NaLaAuP (F-43m) by PBEsol => calculated E_gap 0.33 eV
B4P3Sb (P3m1), +0.5% uniaxial strain along [1-100] by PBEsol+D3(BJ) => volume 12.8 A^3/atom